Simulation summary

gas-phase ligand exchange CpIr(COD) + CH3OH → Ir(CH3O)(COD) + CpH, cod: 1,5-cyclooctadiene by ωB97X-D3(BJ) => distance between the Ir and C atoms of the reacting bond in the first reactant 2.19 Å, Mayer bond order in reactant 1 of the Ir–C bond involved in the reaction 1.99, net charge on the Ir atom in reactant 1 by Hirshfeld partitioning 0.19 e, r(H-O) for the reacting bond of reactant 2 0.96 Å, Mayer bond order of the reacting H-O bond in the second reactant 0.98